Calculated properties

We ran HSE06 on r2SCAN geometries on an extra Cu atom in amorphous La2O3 (charge +2, Fermi level at mid-gap, mean over cells' lowest sites) (remark: not checked against measurements; a learned potential made the glass; the glass settled further in some cells) and found that its E_sol vs. isolated Cu atom is -1.91 eV.
We ran ωB97M-V/SMD//B3LYP-D4 on the aqueous oxidation of the Si-H bond of Si(SiH3)3-H (a cluster model of silicon) by H2O2 with H3O⁺ (3 further explicit waters, etchant at 1 mol/L, its parts already together, one-step oxidation) (remark: this method missed its lab check; probably too high, as this functional overestimates saddles with a long O-O bond) and found that its G(TS) − G(separated reactants) at 25 °C for the step that forms Si–O and H–O, breaks Si–H and O–O and transfers 2 H is 141.4 kJ/mol.
We ran r2SCAN meta-GGA on an O atom (bonded to 3 Ga; 3.55 Å from the defect) at an O vacancy (charge 0; the missing O was bonded to 3 Ga; nearest metals Ga at 1.6 Å, Ga at 1.6 Å, Ga at 1.9 Å, Ga at 3.4 Å and Ga at 3.5 Å) in amorphous Ga2O3 (remark: not checked against measurements; a learned potential made the glass; with the core hole its sign may differ) and found that its initial-state contribution to the O 1s binding energy shift from the average over O atoms in the defect-free film is 0.85 eV and its ΔEB(O 1s, initial state) with respect to the same site in the defect-free cell is -0.02 eV.
When the reaction Mo(PhEt)2 → C16H19Mo* + H* (by C-H scission; Mo(PhEt)2 = bis(ethylbenzene)molybdenum) at a full inhibitor layer of trimethoxy(propyl)silane (bound by Si(nPr)(OMe)3 → SiC5H13O2* + CH2O* + ½ H2; 2.0 per nm²) on clean (110) facet of Mo (1.54 nm² cell) is calculated with rev-vdW-DF2//r2SCAN+rVV10 (remark: not checked against measurements), the ΔE_rxn (separated reactants → adsorbed products) is -0.49 eV.
We ran r2SCAN meta-GGA on the I1 stacking fault on (0001) in GaP (P63mc, No. 186) (repeated every 48 Å) (remark: not checked against measurements) and found that its calculated bandgap of the fault-free crystal is 1.741 eV.
When V_O defect in the interface region of a-Al2O3 on a-InGaZn4O7 (2.1 Å into the amorphous Al2O3 from interface 2, total charge +2, reaction: H in the O vacancy + H on a nearby anion → the vacancy + H2) is calculated with r2SCAN meta-GGA (remark: one path at one site in one model; the products have a lower arrangement; only H's modes are counted; not checked against measurements), the change in forward barrier height due to zero-point energy, for hydrogen is -0.124 eV, the change in forward barrier height due to zero-point energy, deuterated is -0.088 eV, the change in reverse barrier height due to zero-point energy, H case is -0.035 eV, the zero-point contribution to the barrier of the back reaction with deuterium is -0.025 eV, the ZPE(final state) − ZPE(initial state), H isotope is -0.089 eV and the reaction ZPE change, products minus reactants, with D is -0.063 eV.
We ran PBEsol on r2SCAN+rVV10 geometries on a free-standing (011) film of 4 cation layers cut from monoclinic (P21/c) ZrO2 (bare) (remark: not checked against measurements) and found that its surface energy (mean of both faces) is 1.43 J/m2, its E_rel (reference: bulk monoclinic P21/c) is 844.0 meV per cation and its unsigned vacuum potential jump ΔV_vac between opposite faces is 0.00 eV.
When reacted ClF3 (split into Cl (on Ir) and 3 × F (on Ir)) on uncovered (111) face of iridium (coverage 0.98 per nm²) is calculated with r2SCAN on r2SCAN+rVV10 geometries (remark: other products may be lower), the Φ_(surface+adsorbate) is 6.40 eV.
When Nb2AlC MAX phase (P63/mmc) ((10-10) top surface, current in that plane and perpendicular to [-12-10], single crystal with fully diffuse surfaces) is calculated with r2SCAN + a Boltzmann size-effect model (remark: not checked against measurements; its bulk resistivity comes from a calculation that missed its lab check), the electrical resistivity at T = 295 K for a square cross-section interconnect line with 5 nm width is 154 μΩ cm, the electrical resistivity at T = 295 K for a square cross-section interconnect line with 10 nm width is 107 μΩ cm and the electrical resistivity at T = 295 K for a square cross-section interconnect line with 20 nm width is 82.4 μΩ cm.
We ran r2SCAN ΔSCF on a Ti atom (bonded to 4 N at 1.98 to 2.11 Å and 1 O at 2.22 Å; 3.4 Å from the defect's centre; in the electrode's outer plane against the amorphous HfO2) at Al on N's site (2.3 Å into the amorphous HfO2 from the electrode's outer plane) in a stack of a-HfO2/a-SiO2 between TiN(001) electrodes with 1.7 extra O atoms per nm² (remark: atoms' shifts narrowly missed their lab check; one small model of the interface; includes a wider rearrangement of the stack; atoms move off their sites) and found that its Ti 2p core-level shift relative to the same atom in the defect-free structure is -0.63 eV.
We ran rev-vdW-DF2 on a single Pd adatom on bare Si(100), with buckled dimers (p(2×2)) (remark: the same calculation in r2SCAN+rVV10 missed its lab check on metal adatoms) and found that its adatom binding energy relative to the free atom (negative = bound) is -3.888 eV.
We ran DFT (PBEsol) on P at the coincidence interface of Rh(111) with β-Si3N4(0001) (one solute atom per 1.56 nm², matched at 25:3 surface cells, rotated by 30°, Si3N4 strained by 2% and 2%) (remark: not checked against measurements; an idealized interface, with no sites tried inside the Si3N4) and found that its impurity segregation energy from substitutional solution in bulk rhodium, energetically most favourable site (negative if bound) is -1.80 eV.
When the cyclic adsorbate cyclo[CCH(O)CHCHCH] on a Rh(211) slab is calculated with RPBE//rev-vdW-DF2 (remark: the same calculation in rev-vdW-DF2 missed its lab check), the E_f [H2O(g)/CH4(g)/H2(g) reference] is 7.60 eV.
We ran r2SCAN with half a core hole on an O atom (neighbours Ga at 1.83 Å (which has 4 O), Zn at 1.94 Å (4 O), Ga at 2.07 Å (5 O), In at 2.43 Å (6 O)) in amorphous indium gallium zinc oxide with an atomic ratio of In:Ga:Zn = 1:3:2 (defect-free, quenched sample 4, 1 eV broadening, energy scale calibrated to ZnO's measured peak) (remark: not checked against measurements; a learned potential made the glass) and found that its X-ray absorption cross-section σ at O K-edge peak 1 of 3 is 1.28 Mb, its oxygen K-edge photoabsorption cross section at peak 2 of 3 is 0.47 Mb and its O K-edge absorption cross section at the 3rd of 3 peaks is 0.45 Mb.
We ran r2SCAN ΔSCF on r2SCAN+rVV10 geometries on a C atom (bonded to H, O and 2 C) of intact adsorbed AlMe2(OiPr) on bare α-Al2O3 (0001) substrate (coverage 0.73 per nm²) (remark: its lab check passed, but had no case like this; at best metastable, as a reacted form is lower) and found that its C 1s binding energy (referenced to the vacuum level of the adsorbate-free surface, calibrated to one measured line) is 292.04 eV.
We ran RPBE ΔSCF on r2SCAN+rVV10 geometries on a Hf atom (in Cl3Hf; bonded to 3 Cl, and to 4 W of the surface) of the adsorbed product of the step HfCl4 → HfCl3* + Cl* on bare W(110) (coverage 0.88 per nm²) (remark: not checked against measurements; the product may have lower forms; less sure for a transition metal in a compound) and found that its work-function-corrected Hf 4f7/2 binding energy shift vs. Hf with 4 bonded Cl neighbours in HfCl4 vapour (Φ of the adsorbate-free surface added) is -3.92 eV.